{"compound": "bare monoclinic ZrO2(-111)", "system": "ordered monolayer of C6H6O (R-OH → RO* + H*, R = phenyl, H* on a surface anion)", "method": "rev-vdW-DF2", "remark": "this kind of calculation missed its lab check", "packing density with the lower energy per molecule (2.25 vs. 4.51) [molecules/nm²]": 2.25}